[PBE0-D3(BJ)/SMD//B3LYP-D4] wet-etch step in which aqueous F⁻ breaks the Si-O bond of the SiO2 cluster model SiF3-OSiH3, cluster-continuum, 1 added explicit waters, etchant at 1 M, addition–elimination via an adduct (remark: this method missed its lab check; the change with temperature is unreliable; with so few waters the barrier may be far off): log₁₀(k_TST/s⁻¹) per bond (80 °C, [etchant] = 1 M) = 1.7
[ωB97M-V/C-PCM//B3LYP-D4] aqueous cleavage of the Si-O bond of SiF3-OAl(OH)3⁻ (a cluster model of a silicate of Al) by F⁻, 3 additional explicit water molecules, 1 M etchant, associative mechanism (remark: this method missed its lab check; the change with temperature is unreliable; continuum solvation is poor at so high a charge; the metal has fewer neighbors than in many solids, so may react far more easily than its film; the metal may hold too few waters; forms with a further bridge, which can be much lower, were left out): log₁₀(k_TST/s⁻¹) per bond (80 °C, [etchant] = 1 M) = 4.1
[PBE0-D3(BJ)/SMD//B3LYP-D4] Sn–O bond cleavage in Sn(OH)F2-OSn(OH)3 (a cluster model of SnO2) by OH⁻ in aqueous solution, 3 extra explicit H2O, [etchant] = 1 M, hydrolysis pathway (remark: this method missed its lab check; the change with temperature is unreliable; the metal has fewer neighbors than in many solids, so may react far more easily than its film; the metal may hold too few waters; ωB97M-V's barriers on metals are below measured ones; forms with a further bridge, which can be much lower, were left out): log₁₀(k_TST/s⁻¹) per bond (80 °C, [etchant] = 1 M) = 5.2
[r²SCAN-D4/SMD//B3LYP-D4] wet-etch step in which aqueous F⁻ breaks the Si-N bond of the SiBN cluster model SiF3-NHBH2, 3 additional explicit water molecules, 1 M etchant, associative mechanism (remark: this method missed its lab check; the change with temperature is unreliable; ωB97M-V's Si-N barriers are far below those from measured etch rates): log₁₀(k_TST/s⁻¹) per bond (80 °C, [etchant] = 1 M) = 3.3
[r²SCAN-D4/SMD//B3LYP-D4] aqueous Si-N acid hydrolysis of Si(NH2)2(OH)-NHSiH3 (SiN cluster model) with H3O⁺, 2 additional explicit water molecules, 1 M etchant, associative mechanism (remark: this method missed its lab check; the change with temperature is unreliable; probably overstates the barrier, as another protonated group would leave first; ωB97M-V's Si-N barriers are far below those from measured etch rates): log₁₀(k_TST/s⁻¹) per bond (80 °C, [etchant] = 1 M) = 5.7, log₁₀(k_TST/s⁻¹) per bond (160 °C, [etchant] = 1 M) = 6.7
[ωB97M-V/C-PCM//B3LYP-D4] aqueous cleavage of the Si-H bond of SiH2(CH3)-H (a cluster model of hydrogen-rich SiC or SiCO) by F⁻, 3 additional explicit water molecules, 1 M etchant, associative mechanism (remark: this method missed its lab check; the change with temperature is unreliable): log₁₀(k_TST/s⁻¹) per bond (80 °C, [etchant] = 1 M) = -4.2
[ωB97M-V/C-PCM//B3LYP-D4] B–O bond breaking by OH⁻(aq) in the B(OH)2-OSi(OH)3 cluster model of borosilicate glass, 6 additional explicit water molecules, 1 M etchant, associative mechanism (remark: this method missed its lab check; the change with temperature is unreliable): log₁₀(k_TST/s⁻¹) per bond (80 °C, [etchant] = 1 M) = 6.2
[ωB97M-V/C-PCM//B3LYP-D4] the aqueous oxidation of the Ge-Si bond of Ge(SiH3)(OH)2-SiH3 (a cluster model of SiGe) by HO2⁻, 2 further explicit waters, etchant at 1 mol/L, multistep oxidation (remark: this method missed its lab check; the change with temperature is unreliable; ωB97M-V's barriers for Ge and SiGe are far above those from measured etch rates): log₁₀(k_TST/s⁻¹) per bond (80 °C, [etchant] = 1 M) = 4.0